First-principles data

[DFT-PBEsol] tetragonal CeRuAsO (P4/nmm): transverse sound velocity vt of the polycrystalline aggregate = 2.799 km/s, Debye temperature from elastic constants = 365.8 K
[DFT (r2SCAN)] CaSn2Te3 (Immm): transverse sound velocity vt of the polycrystalline aggregate = 2.158 km/s, Debye temperature from elastic constants = 222.9 K
[DFT-PBEsol] Fe6AlGe2 (P-62m): transverse sound velocity vt of the polycrystalline aggregate = 2.318 km/s, Debye temperature from elastic constants = 342.4 K
[DFT-PBEsol] tetragonal CrCu3 (I4/mmm): transverse sound velocity vt of the polycrystalline aggregate = 2.843 km/s, Debye temperature from elastic constants = 413.5 K
[DFT-PBEsol] orthorhombic VRuCoPd (Pmmm): transverse sound velocity vt of the polycrystalline aggregate = 3.792 km/s, Debye temperature from elastic constants = 540.3 K
[DFT-PBEsol] tetragonal MoCo5Si4 (P4/mmm): transverse sound velocity vt of the polycrystalline aggregate = 3.128 km/s, Debye temperature from elastic constants = 474.5 K
[DFT (r2SCAN)] orthorhombic CrPt (Pmma) (remark: not the ground state; doubtful): transverse sound velocity vt of the polycrystalline aggregate = 3.013 km/s, Debye temperature from elastic constants = 423.0 K
[DFT-PBEsol] orthorhombic ordered Mg0.5Cd0.5Se (Amm2), constrained to the MgCdTe2 lattice: transverse sound velocity vt of the polycrystalline aggregate = 1.690 km/s, Debye temperature from elastic constants = 171.6 K
[optB88-vdW] trigonal InAlPAs (P3m1): transverse sound velocity vt of the polycrystalline aggregate = 2.847 km/s, Debye temperature from elastic constants = 322.7 K
[DFT (r2SCAN)] CsScSe2 (C2/c): transverse sound velocity vt of the polycrystalline aggregate = 1.250 km/s, Debye temperature from elastic constants = 122.3 K
[MACE-MPA-0 (machine-learned potential)] monoclinic Sc3Sb2Te (C2/c): transverse sound velocity vt of the polycrystalline aggregate = 2.708 km/s, Debye temperature from elastic constants = 303.0 K
[DFT-PBEsol] K3BP2 (C2/c): transverse sound velocity vt of the polycrystalline aggregate = 2.107 km/s, Debye temperature from elastic constants = 231.1 K
[DFT-PBEsol] Al4N3P (Amm2): transverse sound velocity vt of the polycrystalline aggregate = 5.056 km/s, Debye temperature from elastic constants = 720.3 K
[DFT-PBEsol] tetragonal Cr4MgGa (P4/nmm) (remark: not the ground state; doubtful): transverse sound velocity vt of the polycrystalline aggregate = 3.678 km/s, Debye temperature from elastic constants = 515.5 K
[DFT (r2SCAN)] monoclinic SrCaTeO5 (Cm): transverse sound velocity vt of the polycrystalline aggregate = 2.180 km/s, Debye temperature from elastic constants = 292.6 K
[DFT (r2SCAN)] monoclinic Sc4AlSiNO8 (P21/c): transverse sound velocity vt of the polycrystalline aggregate = 4.489 km/s, Debye temperature from elastic constants = 662.1 K
[hybrid DFT (HSE06)] ScIrFeB2 (I-4m2): transverse sound velocity vt of the polycrystalline aggregate = 3.836 km/s, Debye temperature from elastic constants = 561.2 K
[DFT (r2SCAN)] tetragonal Mn7CuO8 (P4/mmm) (remark: not the ground state): transverse sound velocity vt of the polycrystalline aggregate = 2.929 km/s, Debye temperature from elastic constants = 445.4 K
[vdW-DF-C09] monoclinic Tl4HClBr2 (P2/m): transverse sound velocity vt of the polycrystalline aggregate = 1.020 km/s, Debye temperature from elastic constants = 109.1 K
[PET-MAD-S 1.6 (machine-learned potential)] trigonal InTlF6 (P3) (remark: doubtful: it relaxed to a cell whose proportions differ from the given one's by over 8%): transverse sound velocity vt of the polycrystalline aggregate = 1.724 km/s, Debye temperature from elastic constants = 230.9 K
[DFT-PBEsol] Na2MgI4 (Cmmm): transverse sound velocity vt of the polycrystalline aggregate = 1.422 km/s, Debye temperature from elastic constants = 142.7 K
[DFT (r2SCAN)] orthorhombic W2NiPt (Pmmm): transverse sound velocity vt of the polycrystalline aggregate = 2.330 km/s, Debye temperature from elastic constants = 321.2 K
[DFT-PBEsol] tetragonal Zr2MnIn (P4/mmm): transverse sound velocity vt of the polycrystalline aggregate = 2.182 km/s, Debye temperature from elastic constants = 275.9 K
[PET-MAD-S 1.6 (machine-learned potential)] orthorhombic HfTaNbWSi2 (Amm2): transverse sound velocity vt of the polycrystalline aggregate = 2.930 km/s, Debye temperature from elastic constants = 383.9 K